Calculated properties

At the r2SCAN level, Li1 O5 Te1 V1 (space group P212121) shows a highest polar LO phonon frequency of 962 cm-1.
According to r2SCAN and HSE06, BaCuV2O7 (barium copper vanadium oxide) (space group Pnma) has a highest polar LO phonon frequency of 1059 cm-1.
According to r2SCAN and r2SCAN+rVV10, Mo1 S3 Se1 W1 (space group P3m1) has a highest polar LO phonon frequency of 468 cm-1.
At the r2SCAN+U and HSE06 level, Rb2LiVCl6 (rubidium lithium vanadium chloride) (space group C2/m) shows a highest polar LO phonon frequency of 359 cm-1.
At the r2SCAN and HSE06 level, Ba3Cu2Al2F16 (barium copper aluminum fluoride) (space group P21) shows a highest polar LO phonon frequency of 725 cm-1.
According to r2SCAN and HSE06, Cu1 F6 Ge1 (space group P-1) has a highest polar LO phonon frequency of 725 cm-1.
According to r2SCAN, Cl1 O12 Sr5 V3 (space group P63/m) has a highest polar LO phonon frequency of 913 cm-1.
At the r2SCAN level, YPdF5 (space group P-1) shows a highest polar LO phonon frequency of 613 cm-1.
At the PBEsol+U level, CaLa3Ti4O12 (calcium lanthanum titanium oxide) (space group Pm) shows a highest polar LO phonon frequency of 698 cm-1.
According to r2SCAN and r2SCAN+rVV10, Sn5O6 (tin oxide) (space group P21/c) has a highest polar LO phonon frequency of 678 cm-1.
According to r2SCAN, Al2 C3 N6 (space group R-3c) has a highest polar LO phonon frequency of 2310 cm-1.
According to r2SCAN+U and HSE06, FeAlW2O8 (iron aluminum tungsten oxide) (space group P-1) has a highest polar LO phonon frequency of 846 cm-1.
At the r2SCAN and r2SCAN+rVV10 level, HgCdS2 (mercury cadmium sulfide) (space group R3m) shows a highest polar LO phonon frequency of 297 cm-1.
At the r2SCAN level, F2 O3 Sr4 (space group C2/m) shows a highest polar LO phonon frequency of 471 cm-1.
According to r2SCAN and r2SCAN+rVV10, As4 Cl2 Cu2 S3 (space group P21/m) has a highest polar LO phonon frequency of 377 cm-1.
At the r2SCAN+U and HSE06 level, Ni2CrO2(BO3) ludwigite shows a highest polar LO phonon frequency of 1357 cm-1.
At the r2SCAN level, SrSi6N8 (space group Imm2) shows a highest polar LO phonon frequency of 1177 cm-1.
At the r2SCAN+U and HSE06 level, Mn4Ta2O9 (manganese tantalum oxide) (space group P-3c1) shows a highest polar LO phonon frequency of 770 cm-1.
At the r2SCAN level, Sr2CuO2Cl (space group R-3m) shows a highest polar LO phonon frequency of 694 cm-1.
At the r2SCAN+U and HSE06 level, Ca4MgNi3Si8O24 (space group C2) shows a highest polar LO phonon frequency of 1131 cm-1.
According to r2SCAN, As1 La3 O3 (space group C2/m) has a highest polar LO phonon frequency of 547 cm-1.
At the r2SCAN+U and HSE06 level, AlVO3 (aluminum vanadium oxide) (space group P21/m) shows a highest polar LO phonon frequency of 911 cm-1.
At the r2SCAN and r2SCAN+rVV10 level, Ba4GeP4 (space group P-43n) shows a highest polar LO phonon frequency of 334 cm-1.
At the r2SCAN and r2SCAN+rVV10 level, BaSn2S3 (barium tin sulfide) (space group P21/m) shows a highest polar LO phonon frequency of 333 cm-1.